Computed values

Task: estimate the GGA-PBEsol result for cubic BaZrO3 [Pm-3m] (+2% uniaxial strain along [111], other dimensions held).
Answer: ⟨dNN⟩ 2.276 Å, d_min(Ba–first shell) 2.958 Å and distance from Ba to its farthest first-shell neighbor 2.997 Å

Q: What does DFT-LDA give for Ba2CsBr5 [I4/mcm] (remark: doubtful)?
A: The conduction-band effective mass is 0.77 m0.

Task: estimate the MACE-MPA-0 (machine-learned potential) result for C5Si7 [P3m1].
Answer: elastic constant C44 78.45 GPa, ν_VRH 0.226, isotropic aggregate VP 9.311 km s⁻¹, transverse sound velocity vt of the polycrystalline aggregate 5.539 km s⁻¹ and Debye temperature from elastic wave velocities 801.3 K

Task: estimate the rSCAN result for IrLaGe3 [I4mm].
Answer: volume per atom 20.0 Å³ per atom